First-principles data

formula & symmetry & system & theory & remark & result \\
\hline
rutile-type TiO$_2$ with 2 substitutional Al on the Ti sublattice and 1 vacancy on the O sublattice per 16-formula-unit cell & - & lowest arrangement found, (110) film at -1% biaxial strain, space group Fmm2, the ideal rutile cell's axes a ≤ b & DFT (LDA) & the same calculation in r2SCAN+rVV10 missed its lab check; the rutile cell can't hold a distortion that may lower it; functionals disagree on how polar it is; for one orientation of the dopants; the cell is polar, so this may be a frozen ferroelectric's response; r2SCAN+rVV10 missed a lab check of how strain shifts anatase's soft mode; undoped rutile TiO2 comes out much too soft & soft-mode frequency along the a axis 72 cm-1; soft phonon frequency for polarization along b 72 cm-1; soft-mode frequency along the c axis 67 cm-1; soft-mode fraction of the ionic dielectric constant along a 0.54; proportion of the ionic dielectric response along b arising from the soft phonon 0.54; Δε$_{soft}$/ε$_{ion}$ along c 0.55 \\
SiH$_2$Br$_2$_ads on molybdenum (110) & - & - & rev-vdW-DF2 & some starts fell apart, so it may be short-lived & adsorption-induced change in zero-point energy -0.05 eV; net adsorbate charge (Bader partitioning of the electron density) -0.79 e; adsorption-induced work function change at a coverage of one adsorbate per 1.12 nm² -0.06 eV; top harmonic vibrational frequency of the adsorbed species 1494 cm-1 \\
reaction of the silicon oxynitride model cluster Si(NH$_2$)(OH)$_2$-OSiH$_3$ with HF in water to break the Si–O bond & - & 3 further explicit waters, etchant at 1 mol/L, associative path & ωB97M-V/SMD//B3LYP-D4 & this method missed its lab check & Gibbs free energy of the third intermediate (adduct) relative to the separated reactants at 25 °C 16.0 kJ/mol; G(TS4) − G(separated reactants) for Si-O cleavage at 25 °C 19.1 kJ/mol; ΔG$_{PC}$ relative to isolated reactants (T = 25 °C) -29.9 kJ/mol \\
gaseous BH2(vinyl) & - & name: vinylborane & ωB97X-D3(BJ) & - & B–H distance (center to ligand) 1.199 Å; B–C distance (center to ligand) 1.542 Å; smallest C–B–H bond angle 119 degrees; widest angle at boron between B–C and B–H bonds 122 degrees; H–B–H angle 119 degrees \\
copper & Fm$\bar{3}$m & Rh_Cu-C_i pair, 108-site supercell & DFT (r2SCAN) & - & Rh–C separation in the most stable configuration found 1.87 Å \\
a single Cu adatom on monolayer WSe2 & - & unreacted with the surface & rev-vdW-DF2 & the same calculation in r2SCAN+rVV10 missed its lab check & single-atom adsorption strength relative to the gas-phase atom (higher = more strongly bound) 1.01 eV \\
the aqueous cleavage of the Si-N bond of Si(NH2)3-N(SiH3)2 (a cluster model of silicon nitride) by HCl & - & 3 further explicit waters, etchant at 1 mol/L, its parts already together, direct path with no adduct & ωB97M-V/SMD//B3LYP-D4 & this method missed its lab check; the change with temperature is unreliable; probably overstates the barrier, as another protonated group would leave first; ωB97M-V's Si-N barriers are far below those from measured etch rates & Gibbs energy of activation at 80 °C taken as the largest increase from the reactants or any preceding minimum on or off the reaction path 163.2 kJ/mol; log10 of the reaction rate per bond in 1/s from the Eyring equation at 80 °C with the preassociated etchant complex at 1 M -11.3 \\
single Mg dopant replacing a host atom 2.3 Å under the Pd(111) surface & - & - & r2SCAN+rVV10 on rescaled rev-vdW-DF2 geometries & the same calculation in rev-vdW-DF2 missed its lab check on pure metals & substitution energy of Mg for Pd relative to bulk Mg and bulk Pd -2.35 eV; segregation energy E$_{seg}$ with respect to the same type of site at a depth of 4.5 Å (negative if this site is favoured) -0.19 eV \\
Si(110), with one H on each top Si atom & - & etch step (*Si)(*SiH)SiCl2 → the surface without it + SiCl2(g) (SiCl2 leaving; once the site has reacted with 1 HCl), 1.25 nm² cell & rev-vdW-DF2//r2SCAN+rVV10 & r2SCAN+rVV10 missed its lab check on desorption & energy change on reaction to the separated products 1.18 eV; desorption energy E$_{des}$ of the volatile product 0.43 eV \\
phosphorus–yttrium neutral-atom pair in isolation & - & lowest electronic state found, relative to the separate atoms & scalar-relativistic LDA & not checked against measurements & interaction potential at an internuclear distance of 1.8 Å -0.127 eV; interaction potential at an internuclear distance of 2 Å -3.189 eV; interaction potential at an internuclear distance of 2.2 Å -4.253 eV \\
gas-phase dissociative electron attachment e⁻ + AlCl3(SMe2) → AlCl2(SMe2) + Cl⁻ & - & - & r2SCAN-D4//ωB97X-D3(BJ) & not checked against measurements & 0 K thermochemical threshold energy 1.58 eV \\
magnesium- and germanium-codoped wurtzite AlN, with 8.33% and 8.33% of cation sites occupied, respectively & - & stress-free, one quasi-random Al40Mg4Ge4N48 cell & r2SCAN+rVV10 & - & average Bader charge per Al atom 2.50 e; average Bader charge per Mg atom 1.69 e; average Bader charge per Ge atom 2.07 e; average Bader charge per N atom -2.40 e \\
(112) slab of tetragonal MoSi$_2$ with one Pd atom substituted at the Mo site 5.0 Å below its Si-terminated surface & - & - & rev-vdW-DF2 & this method missed its lab check on pure metals & substitution energy of Pd for Mo relative to bulk Pd and bulk Mo 1.63 eV \\
dissociation of adsorbed CH$_3$NH into CH$_2$NH* and H* on Si-terminated Mo$_3$Si(110) & - & - & optB88-vdW//rev-vdW-DF2 & not checked against measurements & ΔE$_{rxn}$ (species adsorbed separately) 0.73 eV \\
gas-phase reaction Sn(triaz)2 → Sn(triaz) + triaz & - & triaz: 1,3-diisopropyltriazenido & ωB97M-V//PBE0-D3(BJ) & not checked against measurements & bond dissociation enthalpy at 298 K 297.5 kJ/mol; Gibbs free energy of reaction at 298 K and 1 bar 229 kJ/mol; Gibbs free energy of reaction at 500 K and 1 bar 180 kJ/mol; Gibbs free energy of reaction at 700 K and 1 bar 131 kJ/mol \\
stack of monoclinic HfO2(010) between Pt(111) electrodes & - & interface 1 & hybrid DFT (HSE06) & one small model of the interface; run without spin; this method failed its lab check & Φ$_{Bn}$ = E$_C$(oxide) − E$_F$(metal) 2.74 eV \\
elementary step N$_2$* → 2N* on Ir(111) in the presence of 7.8 NH* per nm² & - & 1.03 nm² cell & harmonic transition-state theory on r2SCAN+rVV10//rev-vdW-DF2 & the same calculation in rev-vdW-DF2 missed its lab check on clean surfaces' barriers; the layer rearranges into a higher form than its reference, and a lower one may exist & log10 of the forward rate coefficient in s⁻¹ at 200 °C -26.2; log10 of the forward rate coefficient in s⁻¹ at 300 °C -19.5; log10 of the forward rate coefficient in s⁻¹ at 400 °C -14.8; log10 of the backward rate constant in site⁻¹ s⁻¹ at 300 °C and unit coverages -4.5; log10(reaction probability per collision from the gas) at 300 °C, site blocking by the layer ignored -30.4 \\
iodine–mercury neutral-atom pair in isolation & - & lowest electronic state found, relative to the separate atoms & scalar-relativistic LDA & not checked against measurements & interaction potential at an internuclear distance of 0.4 Å 8992.7 eV; interaction potential at an internuclear distance of 0.45 Å 6299.3 eV; interaction potential at an internuclear distance of 0.5 Å 4570.7 eV; interaction potential at an internuclear distance of 0.6 Å 2565.9 eV; interaction potential at an internuclear distance of 0.7 Å 1488.4 eV; interaction potential at an internuclear distance of 0.8 Å 899.2 eV \\
gaseous As(OtBu)3 & - & - & PBE0-D3(BJ) & - & permanent electric dipole moment 1.51 D; ε$_{HOMO}$ -6.95 eV; computed HOMO-LUMO separation 6.73 eV; zero-point energy (ZPE) 992.7 kJ/mol; entropy at 298 K and standard pressure 623 J/(mol K); harmonic frequency of the mode with the highest IR intensity 1210 cm-1 \\
alpha-Al2O3 & R-3c & C on Al's site next to interstitial O, charge -3, atom: Al with 5 O at 1.76 to 2.27 Å and 1 C at 1.86 Å, 1.9 Å from the defect & r2SCAN ΔSCF & such values missed their lab check, which had only other elements & Al 2p core-level shift (CLS) referenced to the ideal bulk crystal -2.00 eV; initial-state Al 2p binding-energy shift with respect to the pristine crystal -1.92 eV; screening contribution to the Al 2p binding-energy shift with respect to the pristine crystal -0.08 eV \\
the coincidence interface of Ru(0001) with Si-terminated 3C-SiC(111) & - & matched at 4:3 surface cells, rotated by 30°, SiC strained by 1.4% and 1.4% & DFT (PBEsol) & not checked against measurements; an idealized interface; its electronic or magnetic state is unsure & W$_{cl}$ inside Ru (interfacial Ru layer stays attached) 5.75 J/m2 \\
hexafluoroacetylacetone (enol) adsorbed on α-cristobalite SiO2(101) with 4.9 single silanols per nm² & - & coverage 0.61 per nm², intact & HSE06-D3//r2SCAN+rVV10 & the same calculation in r2SCAN+rVV10 missed its lab check & E$_{ads}$ (negative for stable adsorption) -0.64 eV \\
β-silicon nitride & - & N on the Si site, charge -1, C1 symmetry, local vibrational mode: the highest of 2 found about its light atoms, mainly a stretch of N-N & DFT (r2SCAN) & the defect has a further local mode, which wasn't calculated; may lie within the host's longitudinal optical band & kinetic energy distribution (KED) fraction for the N atom in the defect 0.34; modal KE fraction (N neighbor, 1.33 Å from defect N) 0.29; inclination to the c axis of the motion of the nitrogen atom in the defect 38 degrees \\
tantalum & Im$\bar{3}$m & migration of the Mn interstitial & optB86b-vdW on r2SCAN geometries & the same calculation in r2SCAN missed its lab check; a lower path may be missing & E$_{saddle}$,max − E$_{sub}$ 3.20 eV \\
P substituting for Ir at the Σ3 (112)[1-10] symmetric tilt grain boundary in CsCl-type IrAl & - & substituting on the most open Ir site, one solute atom per 0.88 nm² & DFT (r2SCAN) & not checked against measurements & solute binding energy relative to a substitutional site in bulk IrAl, negative if bound -0.60 eV \\
pyridine adsorbed on bare hexagonal La2O3(0001) & - & coverage 0.83 per nm², intact & r2SCAN+rVV10 & - & slab deformation energy 0.21 eV; adsorbate distortion energy 0.00 eV; E$_{int}$ between the deformed adsorbate and surface -1.06 eV; ΔE$_c$,nl on adsorption (nonlocal dispersion term) -0.40 eV \\
the gas-phase dissociation TaI4⁺ → TaI3 + I⁺ & - & - & ωB97M-V//ωB97X-D3(BJ) & not checked against measurements; includes a large, rough spin-orbit shift; a ground state's spin is unsure & ΔE$_{diss}$(0 K) 6.40 eV \\
Sb_Si at the CoSi$_2$(111)/Ru(0001) coincidence interface (Si-terminated CoSi$_2$) & - & one solute atom per 0.86 nm², matched at 7:13 surface cells, rotated by 5.2°, Ru strained by 2% and 2% & DFT (r2SCAN) & not checked against measurements; an idealized interface, with no sites tried inside the Ru & segregation energy at the most stable site, relative to a substitutional site in bulk CoSi$_2$ (negative = favorable segregation) -0.31 eV \\
gas-phase reaction TeOBr$_2$⁻ → TeOBr + Br⁻ & - & - & ωB97M-V//ωB97X-D3(BJ) & not checked against measurements & ΔE$_{diss}$(0 K) 1.58 eV \\
(0001)-oriented LaF$_3$ surface & - & top La atom (originally bonded to 9 F) carrying 1 NMe2 (the surface has 1 F fewer), 1.33 nm² cell & r2SCAN+rVV10 & - & QTAIM charge of the La atom 2.34 e; total Bader charge of the ligands -0.65 e; outward displacement of the La atom 0.02 Å; smallest bond length linking the lanthanum atom to the surface 2.40 Å; residual coordination number of the La atom to the surface 8 \\
[CrCl(H$_2$O)$_5$]2+ in water & - & octahedral, quartet & B3LYP-D4/C-PCM with no outer waters & - & highest vibrational wavenumber in the harmonic approximation 3792 cm-1 \\
indium gallium zinc oxide & R3m & substitutional Fe impurity at the In site, ordered model, charge +2, 3 unpaired electrons & hybrid DFT (HSE06) & its small supercell probably lowers the symmetry & smallest eigenvalue of the on-site force-constant matrix of Fe 16.5 eV/Å²; on-site IFC of Fe (intermediate axis) 21.2 eV/Å²; maximum principal value of the onsite force-constant tensor Φ$_{ii}$ of the iron atom 21.3 eV/Å² \\